monoclinic Zn2GaBi5 [Cm, monoclinic], (110) slab | r2SCAN+rVV10 | γ_surf: 0.49 J/m²
TaZnAl [Amm2], (110) surface | r2SCAN | γ_surf: 2.20 J/m²
PKU-5 (Al4B6O15), (3-1-21) surface | r2SCAN | γ_surf: 1.05 J/m²
tetragonal CuAlSnSe4 [I-4, tetragonal], (001) slab | r2SCAN | γ_surf: 0.24 J/m²
La3IrCd3 [Fd-3m], (110) surface | r2SCAN | γ_surf: 0.87 J/m²
tetragonal ordered MgTe0.5S0.5 [I-42d, tetragonal], (103) slab | r2SCAN+rVV10 | γ_surf: 0.67 J/m²
V2MnCo3Ga2 [Pn-3m], (211) surface | r2SCAN | γ_surf: 2.56 J/m²
orthorhombic HfZrN [Pmn21, orthorhombic], (011) slab | r2SCAN | γ_surf: 2.28 J/m²
Al [Fm-3m], (311) surface | r2SCAN | γ_surf: 1.12 J/m² [experiment: Al (Fm-3m): mean surface energy 0.98 J/m² (crystal-vapor)]
Pd7InGe2 [I4/mmm], (114) surface | r2SCAN | γ_surf: 1.33 J/m²
C14 ScRu2, (20-23) slab | r2SCAN+rVV10 | γ_surf: 2.69 J/m²
monoclinic Ga3V(NO2)4(NO3)16 [C2, monoclinic], (110) slab | r2SCAN+rVV10 (remark: perhaps lowered by a distortion) | γ_surf: 0.20 J/m²